crystal	space group	case	theory	remark	result
GaSBr	Pmn21	Pb substituting for Ga, 1 in 8	LDA	-	net spin moment of the cell 0.921 μB; largest spin moment on one atom 0.197 μB
Ti2VO5	C2/c	neutral O interstitial, 32-atom cell	MS0	-	net spin moment of the cell 10 μB; largest spin moment on one atom 2.141 μB
orthorhombic Al2BAs3	Imm2	selenium-for-arsenic substitution (next to 2 Al and 2 B), 1 out of 27	GGA-PBEsol	doubtful: the moment doesn't fit the electron count, so bands are partly filled on this k-mesh	net spin moment of the cell 0.562 μB; largest spin moment on one atom 0.148 μB
monoclinic aluminum orthoniobate	C2/c	neutral niobium vacancy defect, supercell size: 24 atoms	GGA-PBEsol	-	net spin moment of the cell 5 μB; largest spin moment on one atom 0.843 μB
monoclinic tungstia	P21/c	lanthanum-for-tungsten substitution (site 2 of 2), 1 out of 8	r²SCAN	doubtful	net spin moment of the cell 1 μB
rock salt cadmium monosulfide	Fm-3m	gadolinium-for-cadmium substitution, 1 out of 16	HISS	doubtful	net spin moment of the cell 7 μB; largest spin moment on one atom 7.008 μB
trigonal GaAl2N3	P31m	neutral nitrogen vacancy defect (next to 4 Al), supercell size: 36 atoms	GGA-PBEsol	-	net spin moment of the cell 0.999 μB; largest spin moment on one atom 0.042 μB
NaY2AgSe4	P2/m	neutral Ag-on-Se antisite (next to 1 Ag, 2 Na and 3 Y), 32-atom cell	LDA	doubtful: the moment doesn't fit the electron count, so bands are partly filled on this k-mesh	net spin moment of the cell 0.548 μB; largest spin moment on one atom 0.121 μB
orthorhombic BaSc2ZrO6	Pmn21	yttrium-for-barium substitution, 1 out of 4	GGA-PBEsol	-	net spin moment of the cell 1 μB; largest spin moment on one atom 0.180 μB
monoclinic AgGaSe2O8	C2/m	vanadium-for-selenium substitution, 1 out of 8	r²SCAN	-	net spin moment of the cell 1 μB; largest spin moment on one atom 0.230 μB
PtBr2I2	C2/m	Se substituting for Br, 1 in 10	rVV10	-	net spin moment of the cell 1.062 μB; largest spin moment on one atom 0.511 μB
trigonal silicon monophosphide	P-3m1	neutral phosphorus vacancy defect, supercell size: 36 atoms	r²SCAN+D3(BJ)	doubtful	net spin moment of the cell 1.002 μB
stibioclaudetite (SbAsO3)	-	zinc-for-antimony substitution, 1 out of 8	r²SCAN+rVV10	-	net spin moment of the cell 1 μB; largest spin moment on one atom 0.149 μB
orthorhombic GaAl3PAs3	Pmm2	neutral arsenic vacancy defect (next to 4 Al), supercell size: 32 atoms	r²SCAN	-	net spin moment of the cell 1 μB; largest spin moment on one atom 0.123 μB
3C-carborundum	F-43m	niobium-for-silicon substitution, 1 out of 27	DD-PBE0	doubtful	net spin moment of the cell 0.250 μB; largest spin moment on one atom 0.163 μB
monoclinic BaYBSe4	P21/m	chlorine-for-selenium substitution (site 1 of 3), 1 out of 16	mBEEF	-	net spin moment of the cell 0.999 μB; largest spin moment on one atom 0.240 μB
Ca2CdO3	P-3m1	Cl substituting for O (next to 3 Ca and 3 Cd), 1 in 12	SCAN	doubtful: the moment doesn't fit the electron count, so bands are partly filled on this k-mesh	net spin moment of the cell 0.555 μB; largest spin moment on one atom 0.067 μB
gamma-YPS	P21/c	antimony-for-silicon substitution, 1 out of 8	GGA-PBEsol	-	net spin moment of the cell 1 μB; largest spin moment on one atom 0.233 μB
rhombohedral CaNi2RuO6	R3	neutral nickel vacancy defect (site 2 of 2), supercell size: 40 atoms	HSE06	-	net spin moment of the cell 20 μB; largest spin moment on one atom 1.813 μB
scheelite calcium wolframate	-	vanadium-for-calcium substitution, 1 out of 8	r²SCAN	-	net spin moment of the cell 3 μB; largest spin moment on one atom 2.349 μB
hexagonal La2LuScO6	P-6m2	chlorine-for-oxygen substitution (next to 3 Lu), 1 out of 24	GGA-PBEsol	-	net spin moment of the cell 1 μB; largest spin moment on one atom 0.059 μB
Ga4NP2As	P-4m2	neutral Ga-on-As antisite, 32-atom cell	mBJ	doubtful: the moment doesn't fit the electron count, so bands are partly filled on this k-mesh	net spin moment of the cell 0.667 μB; largest spin moment on one atom 0.119 μB
Mg2Cd2Se3Te	Cm	Tl substituting for Cd (next to 4 Se), 1 in 8	r²SCAN	-	net spin moment of the cell 1 μB; largest spin moment on one atom 0.191 μB
Ag2In2GeSe6	Cc	V substituting for Ge, 1 in 4	r²SCAN	-	net spin moment of the cell 1 μB; largest spin moment on one atom 1.049 μB
trigonal Ba3Au2Zn2As4	P-3m1	magnesium-for-gold substitution, 1 out of 6	GGA-PBEsol	doubtful	net spin moment of the cell 0.367 μB; largest spin moment on one atom 0.007 μB
orthorhombic Rb2NiS2	Immm	arsenic-for-sulfur substitution, 25% As-doped	r²SCAN	-	net spin moment of the cell 1 μB; largest spin moment on one atom 0.340 μB
InMnGaF6	P312	neutral Li interstitial, 27-atom cell	OFR2	-	net spin moment of the cell 14 μB; largest spin moment on one atom 4.560 μB
ilmenite-type ZnSnO3	R-3	W substituting for Zn, 1 in 8	r²SCAN	-	net spin moment of the cell 2 μB
rhombohedral Ca4IrO6	R-3c	indium-for-calcium substitution (8-fold site), 1 out of 16	GGA-PBEsol	-	net spin moment of the cell 3 μB; largest spin moment on one atom 0.415 μB
trigonal NaAcFeH6	P3m1	neutral sodium-on-iron antisite defect, supercell size: 54 atoms	GGA-PBEsol	-	net spin moment of the cell 1 μB; largest spin moment on one atom 0.277 μB
beta-indium(II) selenide	P63/mmc	gold-for-selenium substitution, 1 out of 16	LDA	doubtful: the moment doesn't fit the electron count, so bands are partly filled on this k-mesh	net spin moment of the cell 0.831 μB; largest spin moment on one atom 0.087 μB
Sr2MnTe2F2	P-4m2	Cu substituting for Mn, 1 in 4	vdW-DF2	doubtful: the moment doesn't fit the electron count, so bands are partly filled on this k-mesh	net spin moment of the cell 4.222 μB; largest spin moment on one atom 4.197 μB